{"formula": "single Mo adatom on the Ru(0001) surface alloy with 25 at.% Al in the outermost layer", "xc": "transition-state theory on RPBE with PBEsol's prefactor", "remark": "not checked against measurements; the added element's arrangement is assumed", "rate per path of hopping in the easiest direction (25 °C) [s⁻¹]": 1.2e-09, "rate per path of hopping in the easiest direction (100 °C) [s⁻¹]": 2.5e-05, "rate per path of hopping in the easiest direction (250 °C) [s⁻¹]": 2.0, "rate per path of hopping in the easiest direction (400 °C) [s⁻¹]": 1100}
{"formula": "a single Cu adatom on Cu(111) with Au in a quarter of its top layer", "xc": "transition-state theory on RPBE with r2SCAN+rVV10's prefactor", "remark": "not checked against measurements; the added element's arrangement is assumed", "rate per path of hopping in the easiest direction (25 °C) [s⁻¹]": 5.4e+08, "rate per path of hopping in the easiest direction (100 °C) [s⁻¹]": 2.8e+09, "rate per path of hopping in the easiest direction (250 °C) [s⁻¹]": 1.8e+10, "rate per path of hopping in the easiest direction (400 °C) [s⁻¹]": 5e+10}